Crystal  Case  Method  Remark  Result
CH2CHCH2 adsorbed on Si-terminated MnP-type RhSi(011) (axes b < a < c)  -  rev-vdW-DF2  -  q_ads (Bader) -0.65 e; adsorbate-induced work function change, one adsorbate per 1.58 nm² -0.43 eV; harmonic ν_max of the adsorbate 3064 cm^-1
AlH(N(CH3)2) adsorbate on the Al/Co-terminated (110) surface of CoAl  -  rev-vdW-DF2  -  q_ads (Bader) 0.67 e; adsorbate-induced work function change, one adsorbate per 0.91 nm² -0.55 eV; harmonic ν_max of the adsorbate 2992 cm^-1
CH3N(CH3)NH adsorbed on Hf/N-terminated HfN(100)  -  rev-vdW-DF2  the program warned about an electronic state  q_ads (Bader) -0.69 e; adsorbate-induced work function change, one adsorbate per 1.03 nm² -0.37 eV; harmonic ν_max of the adsorbate 3311 cm^-1
CHCHCCH2O/Ru(10-11)  -  rev-vdW-DF2  -  q_ads (Bader) -1.07 e; adsorbate-induced work function change, one adsorbate per 0.93 nm² -0.60 eV; harmonic ν_max of the adsorbate 2974 cm^-1
Ta(NtBu)(NEt2)3 adsorbed on amorphous Al2O3 with 7.2 OH per nm²  non-dissociative adsorption, θ = 0.45 nm⁻²  r2SCAN+rVV10  one small patch, and a learned potential made the glass; the surface is metastable, as it has a lower form; at best metastable, as a reacted form is lower in r2SCAN+rVV10  adsorbate net charge from Bader analysis 0.05 e; adsorption-induced vacuum level shift -0.02 eV
WOCl4(ads) on clean Co(0001)  non-dissociative adsorption, θ = 1.19 nm⁻²  r2SCAN+rVV10  partly dissociated, with a bond stretched by over 18%; at best metastable, as a reacted form is lower in r2SCAN+rVV10  adsorbate net charge from Bader analysis -1.18 e; adsorbate-induced work-function shift, Δφ 0.46 eV; adsorbate magnetic moment, Hirshfeld spin analysis, magnitude 0.25 μ_B
SiHMe3 adsorbed on Mo(110), with half a layer of O in threefold hollows (2×1)  non-dissociative adsorption, θ = 0.89 nm⁻²  r2SCAN+rVV10  at best metastable, as a reacted form is lower in r2SCAN+rVV10  adsorbate net charge from Bader analysis 0.09 e; adsorbate-induced work-function shift, Δφ -0.90 eV
Pt(MeCp)Me3 adsorbed on TiN(111), with a full layer of NH in the places of the next N  non-dissociative adsorption, θ = 1.08 nm⁻²  r2SCAN+rVV10  an idealized termination  adsorbate net charge from Bader analysis 0.00 e; adsorbate-induced work-function shift, Δφ 0.09 eV